First-principles data

Hf2PbB (space group P63/mmc) / r2SCAN meta-GGA / volume: 19.2 Å³ per atom
W$_2$Al (110) (space group No. 139) / r2SCAN meta-GGA / work function: 5.04 eV
tetrapalladium sulfide (Pd$_4$S) (space group No. 114) / r2SCAN meta-GGA / density: 10.20 g cm⁻³ / ΔE vs. competing phases: -2 meV atom⁻¹ / cohesive energy E$_c$: 4.09 eV/atom / DOS at the Fermi level: 0.49 per eV per atom [measured: density = 10.27 g/cm³ (single crystal, 298 K)]
TiNbSbO6 (space group P-1) / r2SCAN meta-GGA / volume: 12.3 Å³ per atom